Task: estimate the r2SCAN+rVV10 result for the (010) surface plane of barium indium oxide Ba4InO in Cmcm, no. 63 (terminated by 2 Ba over In).
Answer: E_surf 0.40 J m⁻²

Task: estimate the r²SCAN result for the (100) surface of Y4C7 in P21/c (ending in C over C (out of YC), Y (out of YC), C, 2 Y, C, C (out of YC), Y (out of YC) and 2 C).
Answer: E_surf 1.29 J m⁻²